strontium iodate [Pa-3]
functional: r2SCAN meta-GGA
energy of formation: -1.07 eV per atom
experiment: Sr(IO3)2 (P-1): formation enthalpy = -1019.2 kJ/mol (298 K)

MoW3Sn4Ti6O32 [P1]
functional: r2SCAN meta-GGA
theoretical band gap: 2.02 eV

Ir2Ni37O40 [P-1]
functional: r2SCAN+U
shear modulus: 99 GPa
Young's modulus: 256 GPa

BeAlSiAs3 [C2]
functional: r2SCAN meta-GGA
shear modulus: 55 GPa
Young's modulus: 134 GPa

Fe17Pt2 [I4/mmm]
functional: r2SCAN meta-GGA
theoretical band gap: 0.00 eV

CaGe38TcTe8Se32 [P1]
functional: r2SCAN meta-GGA
volume: 25.5 Å³ per atom

WNb4CN4 [C2]
functional: r2SCAN meta-GGA
energy of formation: -1.05 eV per atom

CuBS2 [P4_12_12]
functional: r2SCAN+rVV10
net moment: 0.00 μB per atom